DFT results

CCdTa2 (space group R-3m, no. 166) / DFT (r2SCAN) / mean atomic volume 15.4 Å^3/atom
K7Mo3O13 (space group P1, no. 1) / r2SCAN+U (remark: the magnetic order is undecided) / max. atomic moment 0.92 μ_B / volume magnetization μ0M 0.03 T / ferromagnetic stabilization energy relative to the lowest competing magnetic order 0.0 meV per magnetic atom
NaNbS6 (space group Cmcm, no. 63) / DFT (r2SCAN) / formation energy -0.57 eV per atom
OsAlSb (space group Cmce), (101) surface / r2SCAN+rVV10 / γ_surf 1.08 J/m2
As4Hg3I2O12 (space group C2/c, no. 15) / r2SCAN+rVV10 / total magnetic moment per atom 0.00 μB per atom
C6Ti7 (space group R-3, no. 148), (12-32) slab / DFT (r2SCAN) / γ_surf 2.00 J/m2
RhRuScTe2Zr (space group R3m, no. 160) / DFT (r2SCAN) / mean atomic volume 20.7 Å^3/atom
MnWZr (space group Imma, no. 74), (211) slab / DFT (r2SCAN) / γ_surf 2.57 J/m2
Fe8O23Sr8 (space group I4/mmm, no. 139) / DFT (r2SCAN) / elongation of the equilibrium morphology 1 / flatness of the crystal's equilibrium form 1.01 / largest {hkl} Wulff area fraction 27 % / weighted surface energy γ̄ (Wulff shape) 1.18 J/m2 / formation energy ΔEf for a 5 nm crystallite -2.205 eV per atom / sphericity Ψ of the equilibrium particle shape 0.96
AgBa3CdF3S3 (space group P-4m2, no. 115) / DFT (r2SCAN) / shear elastic modulus 27 GPa / elastic modulus (E) 69 GPa
Cu3NaO12Ta2Ti2 (space group Pn-3, no. 201) / DFT (r2SCAN) / mass density 6.86 g cm⁻³ / formation energy ΔEcp relative to the most competing phases 30 meV atom⁻¹ / cohesion energy 6.04 eV per atom / D(EF) 0.27 per eV per atom
BaKO6PdTa (space group P63mc, no. 186), (10-11) slab / r2SCAN+rVV10 (remark: may be polar) / γ_surf 1.47 J/m2
CsLaO6Ti2 (space group P4/mmm, no. 123), (001) slab / DFT (r2SCAN) / ionization potential 4.38 eV
Li2GdSiN3 (space group C2/m) / DFT (r2SCAN) / shear elastic modulus 57 GPa / elastic modulus (E) 141 GPa
AgHfInS4 (space group P2/m, no. 10) / r2SCAN+rVV10 / mass density 5.66 g cm⁻³ / formation energy ΔEcp relative to the most competing phases 57 meV atom⁻¹ / cohesion energy 4.57 eV per atom
Bi2CoIrSe2 (space group P212121, no. 19), (001) slab / RPBE / H adsorption energy (RPBE) 0.00 eV
AgAl2CGa (space group R-3m, no. 166) / DFT (r2SCAN) / formation energy -0.02 eV per atom
MoO12P3Sc (space group R-3, no. 148), (0001) slab / DFT (r2SCAN) / ionization potential 8.06 eV
Cu2HO3SSeY2 (space group R-3m, no. 166) / r2SCAN+rVV10 / mean atomic volume 14.7 Å^3/atom
Cu2Mg3 (space group P4132, no. 213), (310) slab / DFT (LDA) / γ_surf 1.08 J/m2
Bi2Cd3OF10 (space group P1) / DD-r2SCANH with spin-orbit coupling / difference between the lowest direct and fundamental band gaps (E_dir − Eg) in DD-r2SCANH 0.12 eV
LiSbSeS (space group Cc) / r2SCAN+rVV10 / formation energy -0.75 eV per atom
Ni5PdTa2 (space group P4/mmm, no. 123) / DFT-PBEsol / total magnetic moment per atom 0.00 μB per atom
Pd6TaTi (space group P63/mmc, no. 194) / DFT (r2SCAN) / total magnetic moment per atom 0.04 μB per atom